Calculated properties

Formula & Symmetry & Functional & Result \\
\hline
SmCuSb$_{2}$ & P4/nmm & DFT-r2SCAN & D(E$_{F}$) with spin-orbit interaction 0.30 per eV per atom \\
Hg2(HF2)F4 & C2/m & DFT-r2SCAN & real part of the dielectric constant at a wavelength of 633 nm 1.4; imaginary part of the dielectric constant at a wavelength of 633 nm 0.34 \\
Bi$_{2}$CoTiO$_{6}$ & R3 & r2SCAN+U & B/G 2.86; speed of sound (longitudinal) 4.32 km s⁻¹; shear wave velocity 2.11 km s⁻¹; Debye sound velocity v$_{D}$ 2.37 km s⁻¹; characteristic Debye temperature Θ 302 K; lower limit of lattice thermal conductivity 0.87 W/m-K \\
Ba$_{2}$S$_{3}$ & Cm & r2SCAN+rVV10 & calculated energy gap 2.19 eV \\